Computed values

bare Mo(110), Br atom (in Br4Ti; bonded to Ti, and to Mo of the surface; one of 2 alike) of reacted TiBr4 (split into Br2Ti (on Mo) and 2 × Br (on Mo)), coverage 0.89 per nm² / r2SCAN+rVV10 (remark: other products may be lower) / d_Br-Ti 2.52 angstrom / length of the Br-Mo bond to the substrate 2.69 angstrom / height along the surface normal, measured from the adsorbate-free slab's topmost heavy atom 2.8 angstrom